At the RPBE level, the (10-11) face of BeNi4Ta (R3m) shows an adsorption energy of atomic hydrogen at the GGA-RPBE level of -0.68 eV, an adsorption energy of atomic nitrogen at the GGA-RPBE level of -0.73 eV and a hydrogen adsorption energy minus nitrogen adsorption energy calculated with the RPBE functional of 0.05 eV.
At the RPBE level, the (001) face of Al14InRu8Co8Sc (P-4m2) shows an adsorption energy of atomic hydrogen at the GGA-RPBE level of -0.64 eV.
At the RPBE level, the (301) surface of ScPt8 (I4/mmm) (slab: large) shows an adsorption energy of atomic hydrogen at the GGA-RPBE level of -0.48 eV, an adsorption energy of atomic oxygen at the GGA-RPBE level of 0.66 eV and a hydrogen adsorption energy minus oxygen adsorption energy calculated with the RPBE functional of -1.14 eV.
According to RPBE, the (0001) surface of Zr3PS4 (R-3m) has an adsorption energy of atomic hydrogen at the GGA-RPBE level of 0.67 eV, an adsorption energy of atomic oxygen at the GGA-RPBE level of 1.27 eV and a hydrogen adsorption energy minus oxygen adsorption energy calculated with the RPBE functional of -0.61 eV.
According to RPBE, the (10-10) face of SnNi (P63/mmc) has an adsorption energy of atomic hydrogen at the GGA-RPBE level of -0.36 eV, a CO adsorption energy (RPBE) of -1.10 eV and a relative adsorption energy Ead(H) − Ead(CO) at the RPBE level of 0.74 eV.
At the RPBE level, the (001) face of Ti33N40 (P-1) (slab: large) shows an adsorption energy of atomic hydrogen at the GGA-RPBE level of -0.68 eV, an adsorption energy of atomic chlorine at the GGA-RPBE level of -0.72 eV and a hydrogen adsorption energy minus chlorine adsorption energy calculated with the RPBE functional of 0.04 eV.
According to RPBE, the (001) surface of Mg2RhAgSb2 (P-4m2) has an adsorption energy of atomic hydrogen at the GGA-RPBE level of 0.16 eV.
According to RPBE, the (100) face of NbTaHf10Si20As4 (P-1) has an adsorption energy of atomic hydrogen at the GGA-RPBE level of 0.02 eV, an OH adsorption energy (RPBE) of 0.52 eV and a relative adsorption energy Ead(H) − Ead(OH) at the RPBE level of -0.50 eV.
According to RPBE, the (100) face of GaPt6U (P4/mmm) has an adsorption energy of atomic hydrogen at the GGA-RPBE level of -0.30 eV, an adsorption energy of atomic sulfur at the GGA-RPBE level of -0.91 eV and a hydrogen adsorption energy minus sulfur adsorption energy calculated with the RPBE functional of 0.60 eV.
At the RPBE level, the (112) surface of AcPtGa3 (I4mm) shows an adsorption energy of atomic hydrogen at the GGA-RPBE level of -0.06 eV, an OH adsorption energy (RPBE) of -0.72 eV and a relative adsorption energy Ead(H) − Ead(OH) at the RPBE level of 0.66 eV.
At the RPBE level, the (11-20) face of Mo6NdO2S6 (R-3) shows an adsorption energy of atomic hydrogen at the GGA-RPBE level of 0.16 eV.
According to RPBE, the (01-11) surface of Ni2RuSi6 (P-3m1) (slab: large) has an adsorption energy of atomic hydrogen at the GGA-RPBE level of -0.26 eV, a CO adsorption energy (RPBE) of -1.17 eV and a relative adsorption energy Ead(H) − Ead(CO) at the RPBE level of 0.91 eV.
At the RPBE level, the (113) surface of LiPt8Cu15 (Fmmm) shows an adsorption energy of atomic hydrogen at the GGA-RPBE level of -0.42 eV, an OH adsorption energy (RPBE) of 0.01 eV and a relative adsorption energy Ead(H) − Ead(OH) at the RPBE level of -0.43 eV.
According to RPBE, the (012) surface of CuInSeS (I212121) has an adsorption energy of atomic hydrogen at the GGA-RPBE level of 0.17 eV.
At the RPBE level, the (001) face of V16Si16As15Te (P4mm) (slab: large) shows an adsorption energy of atomic hydrogen at the GGA-RPBE level of -0.12 eV, an OH adsorption energy (RPBE) of 0.24 eV and a relative adsorption energy Ead(H) − Ead(OH) at the RPBE level of -0.36 eV.
At the RPBE level, the (111) face of PtMg2Li (Fm-3m) shows an adsorption energy of atomic hydrogen at the GGA-RPBE level of -0.31 eV, a CO adsorption energy (RPBE) of -0.70 eV and a relative adsorption energy Ead(H) − Ead(CO) at the RPBE level of 0.39 eV.
According to RPBE, the (0001) face of NiScB3 (P3m1) has an adsorption energy of atomic hydrogen at the GGA-RPBE level of 0.06 eV, an OH adsorption energy (RPBE) of 0.21 eV and a relative adsorption energy Ead(H) − Ead(OH) at the RPBE level of -0.15 eV.
At the RPBE level, the (111) face of PdNiGe (P4/nmm) shows an adsorption energy of atomic hydrogen at the GGA-RPBE level of -0.41 eV, an adsorption energy of atomic sulfur at the GGA-RPBE level of -1.01 eV and a hydrogen adsorption energy minus sulfur adsorption energy calculated with the RPBE functional of 0.60 eV.
At the RPBE level, the (11-21) face of CuTiGe (P-62m) shows an adsorption energy of atomic hydrogen at the GGA-RPBE level of -0.79 eV, an adsorption energy of atomic nitrogen at the GGA-RPBE level of -1.76 eV and a hydrogen adsorption energy minus nitrogen adsorption energy calculated with the RPBE functional of 0.97 eV.
According to RPBE, the (001) face of AlGaMo (I41md) has an adsorption energy of atomic hydrogen at the GGA-RPBE level of -0.11 eV.
According to RPBE, the (210) face of ZrAs2 (Pnma) (slab: large) has an adsorption energy of atomic hydrogen at the GGA-RPBE level of 0.10 eV, an OH adsorption energy (RPBE) of -1.08 eV and a relative adsorption energy Ead(H) − Ead(OH) at the RPBE level of 1.19 eV.
According to RPBE, the (001) face of PbCdMo4B4 (I-42m) (slab: large) has an adsorption energy of atomic hydrogen at the GGA-RPBE level of 0.52 eV.
According to RPBE, the (201) face of Al5ZnIr6 (Cmmm) has an adsorption energy of atomic hydrogen at the GGA-RPBE level of -0.61 eV, an OH adsorption energy (RPBE) of -0.20 eV and a relative adsorption energy Ead(H) − Ead(OH) at the RPBE level of -0.42 eV.
According to RPBE, Zr6C5O (C2/m) has an adsorption energy of atomic hydrogen at the GGA-RPBE level of -0.15 eV.
At the RPBE level, the (001) surface of Mn3V3O8 (C2/m) shows an adsorption energy of atomic hydrogen at the GGA-RPBE level of -0.44 eV, an OH adsorption energy (RPBE) of -1.05 eV and a relative adsorption energy Ead(H) − Ead(OH) at the RPBE level of 0.61 eV.
At the RPBE level, the (0001) surface of WNi2P4 (P-6m2) shows an adsorption energy of atomic hydrogen at the GGA-RPBE level of 0.30 eV.
At the RPBE level, the (110) face of MoNb4Te4 (I4/m) (slab: large) shows an adsorption energy of atomic hydrogen at the GGA-RPBE level of 0.47 eV, an OH adsorption energy (RPBE) of -0.36 eV and a relative adsorption energy Ead(H) − Ead(OH) at the RPBE level of 0.84 eV.
According to RPBE, the (011) face of PtIrGe2 (P21/m) (slab: large) has an adsorption energy of atomic hydrogen at the GGA-RPBE level of -0.18 eV, an adsorption energy of atomic sulfur at the GGA-RPBE level of -0.51 eV and a hydrogen adsorption energy minus sulfur adsorption energy calculated with the RPBE functional of 0.33 eV.
According to RPBE, the (001) face of IrRhP (P4/nmm) has an adsorption energy of atomic hydrogen at the GGA-RPBE level of -0.47 eV, an adsorption energy of atomic sulfur at the GGA-RPBE level of -1.96 eV and a hydrogen adsorption energy minus sulfur adsorption energy calculated with the RPBE functional of 1.49 eV.
At the RPBE level, the (100) face of rock-salt TiN (slab: large) shows an adsorption energy of atomic hydrogen at the GGA-RPBE level of 0.40 eV.
According to RPBE, the (0001) surface of Nb4P2N3 (P-3m1) (slab: large) has an adsorption energy of atomic hydrogen at the GGA-RPBE level of 0.08 eV, an OH adsorption energy (RPBE) of 0.22 eV and a relative adsorption energy Ead(H) − Ead(OH) at the RPBE level of -0.14 eV.
According to RPBE, the (110) face of AuCs2 (P42/mnm) (slab: large) (remark: relaxed again to a volume 17% larger than its try's) has an adsorption energy of atomic hydrogen at the GGA-RPBE level of -0.04 eV, a CH3 adsorption energy (RPBE) of 0.78 eV and a relative adsorption energy Ead(H) − Ead(CH3) at the RPBE level of -0.82 eV.